Calculated properties

Task: estimate the HSE06 result for KCu₃Cl₆ (C2/m, No. 12).
Answer: maximum absolute site-projected moment within Cu spheres 0.51 Bohr magnetons and maximum absolute site-projected moment within Cl spheres 0.12 Bohr magnetons

Q: What does HSE06 give for Tl2NbCl6 (I4/mmm)?
A: The maximum absolute site-projected moment within Nb spheres is 0.62 Bohr magnetons.

Task: estimate the HSE06 result for Fr₃WF₈ (I4̄2m, No. 121).
Answer: maximum absolute site-projected moment within W spheres 0.51 Bohr magnetons

Q: What does HSE06 give for Cu₂MnPaO₆ (P1, No. 1)?
A: The maximum absolute site-projected moment within Mn spheres is 3.31 Bohr magnetons, the maximum absolute site-projected moment within Cu spheres is 0.73 Bohr magnetons and the maximum absolute site-projected moment within O spheres is 0.10 Bohr magnetons.

Q: What does HSE06 give for La₄Cu₂ZnMoO₁₂ (C2/m, No. 12)?
A: The maximum absolute site-projected moment within Cu spheres is 0.67 Bohr magnetons.

Q: What does HSE06 give for MoSCl₃ (C2/c, No. 15)?
A: The maximum absolute site-projected moment within Mo spheres is 1.16 Bohr magnetons.

Task: estimate the HSE06 result for La₃AlGe₃ (Imm2, No. 44).
Answer: maximum absolute site-projected moment within La spheres 0.13 Bohr magnetons

Task: estimate the HSE06 result for K₂NbBr₄F₂ (C2/m, No. 12).
Answer: maximum absolute site-projected moment within Nb spheres 0.42 Bohr magnetons

Task: estimate the HSE06 result for C8H6Br2Cl2CuN4 (P21/c).
Answer: maximum absolute site-projected moment within Cu spheres 0.65 Bohr magnetons

Q: What does HSE06 give for Co₂PaOsO₈ (Cmmm, No. 65)?
A: The maximum absolute site-projected moment within Co spheres is 2.55 Bohr magnetons and the maximum absolute site-projected moment within Os spheres is 0.39 Bohr magnetons.

Q: What does HSE06 give for CdCoCl4 (C2/m)?
A: The maximum absolute site-projected moment within Co spheres is 2.70 Bohr magnetons.

Q: What does HSE06 give for YFeCoSi₂ (I4̄m2, No. 119)?
A: The maximum absolute site-projected moment within Fe spheres is 2.02 Bohr magnetons and the maximum absolute site-projected moment within Co spheres is 1.44 Bohr magnetons.

Q: What does HSE06 give for Pd₁₂Au₃Sb (P4/mmm, No. 123)?
A: The maximum absolute site-projected moment within Pd spheres is 0.45 Bohr magnetons.

Q: What does HSE06 give for NiPS (P2₁/c, No. 14)?
A: The maximum absolute site-projected moment within Ni spheres is 1.03 Bohr magnetons.

Q: What does HSE06 give for Ag(O2)F (Cmcm)?
A: The maximum absolute site-projected moment within O spheres is 0.53 Bohr magnetons.

Task: estimate the HSE06 result for SrMn₃Br₈ (R3̄m, No. 166).
Answer: maximum absolute site-projected moment within Mn spheres 4.59 Bohr magnetons

Q: What does HSE06 give for Tl3WI2Br6 (P-1)?
A: The maximum absolute site-projected moment within W spheres is 1.27 Bohr magnetons, the maximum absolute site-projected moment within I spheres is 0.18 Bohr magnetons and the maximum absolute site-projected moment within Tl spheres is 0.16 Bohr magnetons.

Q: What does HSE06 give for La₄Ce₃YN₈ (R3̄m, No. 166)?
A: The maximum absolute site-projected moment within Ce spheres is 0.77 Bohr magnetons.

Q: What does HSE06 give for YbFeTeO₆ (P3̄1c, No. 163)?
A: The maximum absolute site-projected moment within Fe spheres is 4.06 Bohr magnetons and the maximum absolute site-projected moment within Yb spheres is 0.98 Bohr magnetons.

Q: What does HSE06 give for InTiSe2 (P-6m2)?
A: The maximum absolute site-projected moment within Ti spheres is 0.44 Bohr magnetons.

Q: What does HSE06 give for LiPaNSe (R-3m) (remark: HSE06's gap comes out well under the semilocal one, so its electrons may have settled in another state)?
A: The maximum absolute site-projected moment within Pa spheres is 0.53 Bohr magnetons.

Task: estimate the HSE06 result for KCuCoCl5 (C2/c).
Answer: maximum absolute site-projected moment within Co spheres 2.59 Bohr magnetons, maximum absolute site-projected moment within Cu spheres 0.66 Bohr magnetons and maximum absolute site-projected moment within Cl spheres 0.12 Bohr magnetons

Task: estimate the HSE06 result for Cs₂Fe(CO₃)₂ (C2/m, No. 12).
Answer: maximum absolute site-projected moment within Fe spheres 3.50 Bohr magnetons

Q: What does HSE06 give for V₂OF₅ (Pc, No. 7)?
A: The maximum absolute site-projected moment within V spheres is 1.49 Bohr magnetons and the maximum absolute site-projected moment within O spheres is 0.16 Bohr magnetons.